Simulation summary

Crystal, Symmetry, Case, Theory, Remark, Result
ordered Mg1.5Zn0.5VO4, "R-3m, rhombohedral", -, DFT-PBEsol, -, highest spin magnetic moment among all atomic sites 0.959 Bohr magnetons; excess enthalpy over a mechanical mixture of Fd-3m Mg2VO4 and Fd-3m Zn2VO4 -5.212 meV atom⁻¹
RbK2TeH, "P4/mmm, tetragonal", "Bi_Te, sublattice concentration 1/8", DFT (r2SCAN), doubtful, highest spin magnetic moment among all atomic sites 0.656 Bohr magnetons